First-principles data

[HSE06 on r²SCAN geometries] amorphous InGaZnO4 of low density (5.53 g/cm³), H atom (neighbours Ga at 1.54 Å (which has 3 O); nearest O at 2.76 and 2.80 Å) at an O vacancy holding one H (charge 0; as H on metal; the missing O was bonded to 3 In and 1 Ga; nearest metals Ga at 1.9 Å, In at 2.6 Å, In at 2.6 Å, In at 3.2 Å and Ga at 3.2 Å) (remark: a learned potential made the glass; this form is never the stable one in HSE06): integrated s spin density within the atom's PAW sphere = 0.005 electrons